First-principles data

Be2Cd3STe4 (Imm2), external pressure of 4 GPa by DFT-r2SCAN => lowest zone-center optical phonon frequency (negative if imaginary) 22.74 1/cm, mean high-frequency relative permittivity 7.278, mean long-wavelength refractive index 2.698
hafnium molybdenum tin sulfide (HfMoSn2S8) (C2/m), external pressure of 2 GPa by DFT-r2SCAN => density of states within about 0.4 eV of the Fermi energy 0.432 states/eV per atom